Computed values

Heusler TaCo2Al by TM → theoretical energy gap 0.00 eV
LaVS4 (space group I41/a) by AM05 → formation energy from the elements -1.28 eV per atom
MgBi2Te4 (space group R-3m) by DFT-LDA → theoretical energy gap 0.62 eV
Ta2Nb2Cr6CoNi (space group P2/m) by r2SCAN meta-GGA → lattice parameter a 4.956 angstrom, unit-cell edge length b 4.728 angstrom, c 6.858 angstrom, volumetric mass density 10.12 g cm⁻³, ⟨d_NN⟩ 2.519 angstrom, ∠(a, c) of the conventional cell 93.54 °
Ge2Sn3ZnO6 (space group P4mm), pressure: 1 GPa by r2SCAN meta-GGA → theoretical energy gap 0.85 eV
Be2Zn3S5 (space group R3m), +2.4% uniaxial strain along [0001] by r2SCAN meta-GGA → average volume per atom 17.8 Å3/atom
Ba2CaS3 (space group P-3m1) by SevenNet-0 (machine-learned potential) → formation energy from the elements -2.10 eV per atom
NaHg2GaS4 (space group I-42m), +2.25% biaxial strain in the (001) plane by DFT-LDA → m_e* 0.11 m_0
Cd2HfZrN4 (space group Imma), ordered, space group Imma, 46% unlike pairs by HSE06 hybrid DFT (remark: doubtful: it includes the strain energy of another functional's geometry) → energy relative to the ordered P2/m structure 5.697 meV per atom
Na2SiMoN4 (space group I-4) by r2SCAN meta-GGA → elastic modulus C33 115.8 GPa, elastic modulus C44 61.18 GPa, Poisson's ratio ν_H in the Hill approximation 0.257, polycrystalline longitudinal sound velocity 6.579 km/s, isotropic aggregate V_S 3.761 km/s, Debye temperature from elastic constants 522.7 K
perovskite-type SmRh3B by PBEsol+SOC → total magnetic moment per atom 0.95 μB per atom
ZrMoSi2C4 (space group P3m1), ordered, space group P3m1, 30% unlike pairs by PET-MAD-S 1.6 (machine-learned potential) → average volume per atom 12.4 Å3/atom
Nb3Al2Mo4 (space group P-3m1), -3% uniaxial strain parallel to [1-100] by TASK → DOS within ~0.2 eV of E_F 0.537 states/eV per atom
In4AlN3As2 (space group Cm), +2% uniaxial strain along [010], other dimensions held by HSE06 hybrid DFT → DOS within ~0.2 eV of E_F 0.041 states/eV per atom, strain energy 3.808 meV per atom, uniaxial stress (+ tensile, − compressive) 3.330 GPa
Rb2LiHoF6 (space group Fm-3m) by r2SCAN+SOC → largest single-site spin moment (m_max) 3.817 Bohr magnetons, max. abs. orbital moment on a single atom 0.953 Bohr magnetons
VMo8 (space group I4/mmm), (001)-plane biaxial strain: +2.4% by PET-OMat-S (machine-learned potential) → average volume per atom 16.0 Å3/atom
RuPd4CoSi3 (space group Amm2) by DFT (PBEsol) → B_0 208 GPa
TaSiGe (space group P3112) by RPA@r2SCAN → formation energy from the elements -0.32 eV per atom
Ti2W5 (space group C2/m) by DFT (PBEsol) → DOS within ~0.2 eV of E_F 0.778 states/eV per atom, arithmetic mean of the Voigt and Reuss shear moduli 96.54 GPa, isotropic Young's modulus in the Voigt–Reuss–Hill (VRH) scheme 256.3 GPa, Poisson's ratio ν_H in the Hill approximation 0.327, polycrystalline longitudinal sound velocity 4.932 km/s, isotropic aggregate V_S 2.499 km/s
CaNiGe2 (space group Cmcm) by DFT (PBEsol) → Debye temperature from elastic constants 338.8 K
MoCoSi (space group Pnma) by PBEsol+SOC → DOS within ~0.4 eV of E_F 0.832 states/eV per atom
Ni3AuSn2 (space group P6/mmm) by DFT-LDA (remark: doubtful) → DOS within ~0.2 eV of E_F 0.616 states/eV per atom
SrMoPO2 (space group P4/mmm), at 4 GPa by PET-MAD-S 1.6 (machine-learned potential) → average volume per atom 15.3 Å3/atom
Cr2TaZrC4 (space group P2/m), on the lattice of Cr2TaNbC4 by vdW-DF2 → DOS within ~0.2 eV of E_F 0.627 states/eV per atom, spin polarization near the Fermi level 44.47 %, largest single-site spin moment (m_max) 1.847 Bohr magnetons
dizirconium silicide (Zr2Si) (space group I4/mcm), -2.4% uniaxial strain parallel to [110] by r2SCAN meta-GGA → lattice parameter a 6.572 angstrom, c 5.325 angstrom, volumetric mass density 6.084 g cm⁻³, ⟨d_NN⟩ 2.763 angstrom, shortest Zr–neighbor distance in the first coordination shell 2.791 angstrom, distance from Zr to its farthest first-shell neighbor 3.551 angstrom; vs experiment: unstrained Zr2Si (Al2Cu type, I4/mcm): density = 6.04 g/cm³; unstrained Zr2Si (tetragonal, I4/mcm): a = 6.609 Å
Zn3Ga2Se6 (space group R3) by GLLB-SC → theoretical energy gap 2.30 eV
LiGeP (space group R3m) by DFT (PBEsol) (remark: without LO-TO splitting) → highest-frequency Γ mode without LO–TO splitting 367 cm⁻¹
HfCr2C2 (space group R-3m) by MACE-MPA-0 (machine-learned potential) → average volume per atom 10.9 Å3/atom
Ba2Zn2GeSn (space group P-6m2), +1.5% uniaxial strain parallel to [0001] by DFT (PBEsol) → DOS within ~0.2 eV of E_F 0.329 states/eV per atom, uniaxial stress (+ tensile, − compressive) 0.885 GPa
Ti4Co3IrBi4 (space group P-43m) by GW (G₀W₀@HSE06) → strong optical absorption onset E_onset at 10 μm⁻¹ 2.265 eV, spectral reflectance at 589 nm 48.78 %, index of refraction at 589 nm 5.628, k (589 nm) 0.139, index of refraction at 193 nm 1.686, k (193 nm) 2.587
Cu6ZnO8 (space group Fm-3m), -1.5% uniaxial strain along [111] by OFR2 → theoretical energy gap 0.00 eV
NiGaSi2O6 (space group R3), R3 order with 46% unlike pairs by r2SCAN meta-GGA (remark: doubtful: a label or description may not fit the structure that was computed) → total energy with respect to the R3 configuration with 100% unlike-atom pairs -142.3 meV per atom